CaSb2F12 (#2), positive charge carriers (holes) / HSE06+SOC (remark: The holes are so heavy that they may hop rather than move in bands, which the calculation assumes) / peak τ-scaled power factor σS²/τ at 300 K 4.2 ×10¹⁰ W/(m K² s) / peak τ-scaled power factor σS²/τ at 600 K 3.8 ×10¹⁰ W/(m K² s) / peak τ-scaled power factor σS²/τ at 900 K 3.6 ×10¹⁰ W/(m K² s)
lithium samarium germanide (LiSmGe) (#189), CB electrons / r2SCAN+SOC (remark: The undoped crystal's own electrons and holes change the coefficient by 10 μV/K or more up to 10¹⁹ per cm³ at 300 K, up to 10²⁰ at 600 K and up to 10²⁰ at 900 K, and the second set's often at heavier doping and lower temperature too. Those values hang on the overlap, and on giving electrons and holes the same relaxation time. r2SCAN can close a real gap. In the DFT code and without spin-orbit coupling, HSE06 gives these bands no gap) / peak τ-scaled power factor σS²/τ at 300 K 6.0 ×10¹⁰ W/(m K² s) / peak τ-scaled power factor σS²/τ at 600 K 11 ×10¹⁰ W/(m K² s) / peak τ-scaled power factor σS²/τ at 900 K 13 ×10¹⁰ W/(m K² s)
Si7C (#215), CB electrons / HSE06+SOC / peak τ-scaled power factor σS²/τ at 300 K 2.7 ×10¹⁰ W/(m K² s) / peak τ-scaled power factor σS²/τ at 600 K 12 ×10¹⁰ W/(m K² s) / peak τ-scaled power factor σS²/τ at 900 K 27 ×10¹⁰ W/(m K² s)
Ca3C3Se (#187), CB electrons / HSE06+SOC / peak τ-scaled power factor σS²/τ at 300 K 26 ×10¹⁰ W/(m K² s) / peak τ-scaled power factor σS²/τ at 600 K 50 ×10¹⁰ W/(m K² s) / peak τ-scaled power factor σS²/τ at 900 K 65 ×10¹⁰ W/(m K² s)
defect chalcopyrite cadmium aluminum sulfide (#82), CB electrons / r2SCAN+SOC / peak τ-scaled power factor σS²/τ at 300 K 2.2 ×10¹⁰ W/(m K² s) / peak τ-scaled power factor σS²/τ at 600 K 6.0 ×10¹⁰ W/(m K² s) / peak τ-scaled power factor σS²/τ at 900 K 15 ×10¹⁰ W/(m K² s)
ordered Mg2Ge0.5Si0.5 (#123), CB electrons / HSE06+SOC / maximum PF/τ at 300 K with a Seebeck coefficient of at least 100 μV/K in magnitude 3.5 ×10¹⁰ W/(m K² s) / maximum PF/τ at 600 K with a Seebeck coefficient of at least 100 μV/K in magnitude 23 ×10¹⁰ W/(m K² s)
K2Pb2Ge2O7 (#147), CB electrons / HSE06+SOC / peak τ-scaled power factor σS²/τ at 300 K 6.9 ×10¹⁰ W/(m K² s) / peak τ-scaled power factor σS²/τ at 600 K 20 ×10¹⁰ W/(m K² s) / peak τ-scaled power factor σS²/τ at 900 K 36 ×10¹⁰ W/(m K² s)
wurtzite indium monoarsenide (#186), positive charge carriers (holes) / HSE06+SOC / maximum PF/τ at 300 K with a Seebeck coefficient of at least 100 μV/K in magnitude 3.9 ×10¹⁰ W/(m K² s) / maximum PF/τ at 600 K with a Seebeck coefficient of at least 100 μV/K in magnitude 12 ×10¹⁰ W/(m K² s) / maximum PF/τ at 900 K with a Seebeck coefficient of at least 100 μV/K in magnitude 32 ×10¹⁰ W/(m K² s)
calcium scandium telluride (CaSc2Te4) (#10), CB electrons / HSE06+SOC / maximum PF/τ at 300 K with a Seebeck coefficient of at least 100 μV/K in magnitude 7.0 ×10¹⁰ W/(m K² s)
GST-124 (#55), positive charge carriers (holes) / r2SCAN+SOC (remark: The undoped crystal's own electrons and holes change the coefficient by 10 μV/K or more up to 10¹⁸ per cm³ at 300 K, up to 10²⁰ at 600 K and up to 10²⁰ at 900 K, and the second set's often at heavier doping and lower temperature too. Those values, of which some even have their sign reversed, hang on the gap, and on giving electrons and holes the same relaxation time. r2SCAN usually makes a gap too narrow. HSE06 gives these bands a gap of 0.38 eV) / peak τ-scaled power factor σS²/τ at 300 K 16 ×10¹⁰ W/(m K² s) / peak τ-scaled power factor σS²/τ at 600 K 32 ×10¹⁰ W/(m K² s) / peak τ-scaled power factor σS²/τ at 900 K 41 ×10¹⁰ W/(m K² s)
LiNbO3-type magnesium metastannate, CB electrons / r2SCAN+SOC / peak τ-scaled power factor σS²/τ at 300 K 2.3 ×10¹⁰ W/(m K² s) / peak τ-scaled power factor σS²/τ at 600 K 6.5 ×10¹⁰ W/(m K² s) / peak τ-scaled power factor σS²/τ at 900 K 12 ×10¹⁰ W/(m K² s)
KInP2S7 (#5), CB electrons / r2SCAN+SOC / peak τ-scaled power factor σS²/τ at 300 K 8.8 ×10¹⁰ W/(m K² s) / peak τ-scaled power factor σS²/τ at 600 K 12 ×10¹⁰ W/(m K² s) / peak τ-scaled power factor σS²/τ at 900 K 11 ×10¹⁰ W/(m K² s)